Within r²SCAN, LaNb3O9 (space group C2/m, monoclinic) is found to have a mean atomic volume of 14.1 Å³ per atom.
Within r²SCAN, Ga2Mg8Pt (space group C2/m, monoclinic) is found to have a Vzz(Ga) of 3.02 ×10²¹ V/m², a gallium electric field gradient (EFG) asymmetry parameter of 0.69, a magnitude of e²qQ/h at the Ga site of 12.5 MHz and a highest pure quadrupole resonance frequency of gallium of 6.72 MHz.